First-principles data

At the DFT-r2SCAN level, Ge3 Hf1 O14 Y4 (space group R3̄m, #166) shows an atomic volume of 11.6 Å3/atom.
At the WC level, B2 CoGa shows a D(E) averaged from about 0.2 eV below to about 0.2 eV above EF of 0.716 states/eV per atom and an avg. Fermi velocity vF of 2.605 10⁵ m/s.
According to EAM (force field), Co1 Pt5 (space group C2/m, #12) has an atomic volume of 14.3 Å3/atom.
According to vdW-DF3-opt1, TaTiPtAl3 (space group P-3m1) (P-3m1 order with 62% unlike pairs) (remark: doubtful: it includes the strain energy of another functional's geometry) has a formation enthalpy of -0.63 eV/atom.
At the PET-OMat-S (machine-learned potential) level, Ge2 Pb1 Si5 (space group Pmm2, #25) shows an atomic volume of 23.4 Å3/atom.
At the DFT-PBEsol level, Nb₂CSb MAX phase (space group P6₃/mmc, #194) shows an atomic volume of 15.5 Å3/atom.
According to DFT-HSE06, Cs2 K2 P1 Sb3 Zn4 (space group Cm, #8) (uniaxial [001] strain of +2.4%) has an a of 23.95 Å, a lattice parameter b of 4.433 Å, a c of 7.917 Å, a mass density of 4.198 g/cc, a mean nearest-neighbor separation of 2.951 Å and a minimum first-shell distance around Cs of 3.861 Å.
At the WC level, Bi2 O1 S1 Sr5 (space group P4/mmm, #123) shows a directional harmonic mean hole mass ⟨1/mh*⟩⁻¹ of 0.161 m_e.
At the HISS level, C₁₀H₂₂ (decane) (space group P1̄, #2) shows a theoretical min. direct gap of 8.932 eV.
According to DFT-PBEsol, Al10 Ta1 Ti1 (space group R3̄, #148) ((112̄0) plane strained biaxially by -1%) has a D(E) averaged from about 0.4 eV below to about 0.4 eV above EF of 0.444 states/eV per atom, an energy relative to the unstrained structure of 2.423 meV per atom and a half-trace of the in-plane stress tensor (compression negative) of -2.433 GPa.
At the SevenNet-l3i5 (machine-learned potential) level, Al1 Ir1 La1 (space group P6̄2m, #189) shows an elastic stiffness coefficient c44 of 20.48 GPa, a Poisson's ratio (Voigt–Reuss–Hill average) of 0.416, a polycrystalline longitudinal elastic wave velocity vl of 3.683 km/s, a polycrystalline transverse sound velocity of 1.397 km/s and a Debye temperature ΘD from the average sound velocity of 170.7 K.
According to rigid-ion Morse (force field), Al2 Ca1 O5 Sr1 (space group Cm, #8) has an atomic volume of 11.9 Å3/atom.
According to MS1, S1 Se2 Te3 Zn6 (space group Amm2, #38) has a theoretical E_gap of 1.23 eV.
At the SOGGA level, S2 Sc2 Te1 (space group P3̄m1, #164) shows a formation enthalpy of -1.60 eV/atom.
At the PET-OMat-S (machine-learned potential) level, Cd4La3YPd8 (space group R-3m) shows a formation enthalpy of -0.69 eV/atom.
At the DFT-PBEsol level, Cs6TaNbSe8 (space group P-43m) shows an electron effective mass of 0.87 m_e.
According to PET-OMAD-S+D3(BJ) (machine-learned potential), Cs2BaTe2 (space group Ibam) (remark: without LO-TO splitting) has a highest-frequency Γ mode without LO–TO splitting of 141 cm⁻¹.
According to r²SCAN+D3(BJ), C₁₂H₁₀Cl₂ZnN₂O₄ (space group P1̄, #2) (uniaxial [100] strain of +3%) has an atomic volume of 10.5 Å3/atom.
At the MACE-MPA-0 (machine-learned potential) level, Co2B3 (space group P63/mmc) (remark: doubtful: it relaxed to a cell whose proportions differ from the given one's by over 8%) shows a bulk modulus B0 of 251 GPa.
At the DFT-PBEsol level, Ba1 Ca2 Cu2 Si2 (space group R3̄m, #166) shows an atomic volume of 25.7 Å3/atom.
According to DFT-r2SCAN, TiIrCuIn (space group F-43m) has an atomic volume of 15.5 Å3/atom.
According to mBEEF, NbPt (space group Pmma) (+3% shear strain between [001] and [100]) has a D(E) averaged from about 0.2 eV below to about 0.2 eV above EF of 0.842 states/eV per atom and an avg. Fermi velocity vF of 4.004 10⁵ m/s.
At the DFT (LDA) level, K₃FeO₄ (potassium ferrate(V)) (space group I4/mmm, #139) (remark: doubtful: it includes the strain energy of another functional's geometry) shows a formation enthalpy of -1.56 eV/atom.
At the optB88-vdW level, Ag1 Hf4 In3 (space group I4/mmm, #139) ((100) plane strained biaxially by +3%) shows a D(E) averaged from about 0.2 eV below to about 0.2 eV above EF of 0.799 states/eV per atom.